{"formula": "fluorinated wurtzite ZnO(10-10), with 11.9 F per nm²", "case": "C atom (in C5H7O2; bonded to O and 2 C; one of 2 alike) of reacted acetylacetone (enol) (split into C5H7O2 (on Zn) and H (on O)), coverage 0.75 per nm²", "xc": "PBEsol ΔSCF on r2SCAN+rVV10 geometries", "remark": "not checked against measurements; the surface is metastable, as it has a lower form; other products may be lower", "ΔEB C 1s vs. gas-phase Hacac C bonded to O and 2 C (C–O 1.25 Å, C–C 1.43–1.50 Å) [eV]": 0.05}
{"formula": "chlorinated α-Al2O3(0001), with 5.1 terminal Cl and 5.1 bridging OH per nm²", "case": "Al atom (in C4H10AlO; bonded to O and C, and to 3 O of the surface) of the adsorbed product of the step O-H* + AlMe2(OiPr) → O-AlMe(OiPr)* + CH4, coverage 0.73 per nm²", "xc": "r2SCAN+rVV10", "remark": "the product may have lower forms", "Al-O bond distance [Å]": 1.85, "Al-C bond distance [Å]": 1.94, "d_min(Al_ads–O_surf) [Å]": 1.89, "d_max(Al–O) to the surface [Å]": 2.20, "vertical distance above the highest heavy atom of the adsorbate-free surface [Å]": -1.3}
{"formula": "amorphous indium-gallium oxide (2:1 In:Ga)", "case": "In atom (with a share of the trapped electrons; neighbours O at 2.07, 2.19, 2.25, 2.29 and 2.43 Å; nearest metal In at 2.86 Å; 2.15 Å from the defect) at an O vacancy holding one H (charge -1; as H on metal; the missing O was bonded to 3 In and 1 Ga; nearest metals In at 1.9 Å, Ga at 2.1 Å, In at 2.1 Å, In at 2.6 Å and In at 3.3 Å)", "xc": "r2SCAN meta-GGA", "remark": "such values missed their lab check, which had only other elements; a learned potential made the glass; the structure isn't a minimum in HSE06; it may ionize in a larger cell; metals trap two of the electrons, and in HSE06 such forms are almost never as stable as charge +1", "¹¹⁵In quadrupolar coupling constant C_Q [MHz]": -229, "asymmetry parameter η of the electric field gradient tensor": 0.77}
{"formula": "the gas-phase oxidative addition MoI4 + CH3OH → MoH(CH3O)I4", "xc": "ωB97M-V//ωB97X-D3(BJ)", "remark": "spin-contaminated", "ratio of the Eckart tunneling-corrected to the uncorrected rate constant at 100 °C (highest TS, singlet pathway)": 1.6, "ratio of the Eckart tunneling-corrected to the uncorrected rate constant at 200 °C (highest TS, singlet pathway)": 1.3, "ratio of the Eckart tunneling-corrected to the uncorrected rate constant at 300 °C (highest TS, singlet pathway)": 1.2, "ratio of the Eckart tunneling-corrected to the uncorrected rate constant at 400 °C (highest TS, singlet pathway)": 1.2}
{"formula": "gas-phase dissociation Si(NMe2)3(OMe)⁺ → Si(NMe2)2(OMe) + NMe2⁺ (rearranged)", "xc": "ωB97M-V//ωB97X-D3(BJ)", "remark": "not checked against measurements", "dissociation energy D_0 [eV]": 2.83}
{"formula": "gaseous V(NtBu)Br3", "case": "name: tribromo(tert-butylimido)vanadium", "xc": "binary-encounter-Bethe (BEB) theory on Hartree-Fock orbitals with an ωB97M-V threshold", "remark": "not checked against measurements; its ionization threshold is unsure", "total electron-impact ionization cross section Q_ion(10 eV) [Å²]": 0.0553, "total electron-impact ionization cross section Q_ion(12 eV) [Å²]": 0.835, "total electron-impact ionization cross section Q_ion(15 eV) [Å²]": 3.76, "total electron-impact ionization cross section Q_ion(20 eV) [Å²]": 9.81, "total electron-impact ionization cross section Q_ion(30 eV) [Å²]": 18.0, "total electron-impact ionization cross section Q_ion(50 eV) [Å²]": 24.6}
{"formula": "perovskite-structured KNbO3", "case": "(110) thin film under +2% biaxial strain, SG Cm, pseudocubic a ≤ b, monodomain at 0 K, strain held fixed", "xc": "r2SCAN+rVV10 with PBEsol's Born charges and ε∞", "remark": "this method missed its lab check; functionals give different space groups; the cell is polar, so this may be a frozen ferroelectric's response; one mode may be slightly unstable", "ΔD/(ε0 ΔE) normal to the film between E = ±1 MV/cm": 42.4, "out-of-plane ΔP at 1 MV/cm (stiffer polarity) [μC/cm2]": 3.65, "volumetric energy storage density (ESD) at 1 MV/cm across the film thickness in the stiffer bias polarity [J/cm³]": 1.84}
{"formula": "the gas-phase protolysis SiHCl2NH2 + NH3 → SiCl2(NH2)2 + H2", "xc": "PW6B95-D3(BJ)//ωB97X-D3(BJ)", "remark": "the same calculation in ωB97M-V missed its lab check on activation energies", "enthalpy of activation at 298 K (singlet pathway, from separated reactants) [kJ mol⁻¹]": 124.4}
{"formula": "inward fluorine diffusion at PtSi(011) (Si-terminated)", "case": "axis order b < a < c, weakest-bound atom of the adsorbed F layer, 5.1 nm⁻² or 4 per cell, with the others on the surface, most stable site (depth ≤ 2.37 Å) to most stable site (depth 2.37–4.73 Å)", "xc": "rev-vdW-DF2 + harmonic transition-state theory", "remark": "not checked against measurements", "base-10 logarithm of the rate constant in s⁻¹ at 200 °C": -7.0, "base-10 logarithm of the rate constant in s⁻¹ at 300 °C": -3.6, "base-10 logarithm of the rate constant in s⁻¹ at 400 °C": -1.2}
{"formula": "near-interfacial oxygen vacancy in the GeO2/Ge(001) system", "case": "2.1 Å into the amorphous GeO2 from interface 1, total charge 0, reaction: Ge-Ge + H2O → Ge-OH + H-Ge", "xc": "RPBE + transition-state theory with a kT/h prefactor", "remark": "one path at one site in one model; r2SCAN's zero-point terms may not suit the hybrids; not checked against measurements", "log10 kf (kf in s⁻¹, ZPE-corrected) at 125 °C": -5.2, "log10 kf (kf in s⁻¹, ZPE-corrected) at 400 °C": 2.4, "common logarithm of the zero-point-corrected back-reaction rate in s⁻¹ at 125 °C": 3.9, "common logarithm of the zero-point-corrected back-reaction rate in s⁻¹ at 400 °C": 7.8}
{"formula": "Nb2O5 in non-crystalline form", "case": "reaction Nb-O + NH3 → Nb-NH2 + H-O of one molecule with one Nb-O bond, one bond selected for low ETS, r = 3.39 Å, CN(attacked Nb) = 5 O, CN(leaving O) = 2 Nb, θ(Nb–O–Nb) = 113° and 134° relative to the bond", "xc": "PBE0-D3(BJ) on r2SCAN+rVV10 geometries", "remark": "the same calculation in r2SCAN+rVV10 missed its lab check on reaction energies; a learned potential made the glass; other bonds change too; the search is unsure in glasses with a metal; the attacked bond doesn't fully break; counted from a lower form of the glass", "energy change on reaction, starting from the free gas and the gas-free glass (negative when favoured) [eV]": -0.44}
{"formula": "HCOOH* → HCO* + OH* step on acac-precovered Ir(111) (3.1 acac nm⁻²)", "case": "1.61 nm² cell, acac: acetylacetonate", "xc": "harmonic transition-state theory on r2SCAN+rVV10//rev-vdW-DF2", "remark": "the same calculation in rev-vdW-DF2 missed its lab check on clean surfaces' barriers; the layer has a lower arrangement that the search missed; counts from the reactant's rearranged layer; the top may be too high, as its layer is in a higher form than the reactant's; the search may have missed a lower arrangement of the layer; any barrier to entering the layer is left out", "common logarithm of the reaction probability per surface collision from the gas phase at 300 °C, layer blocking not included": -3.7}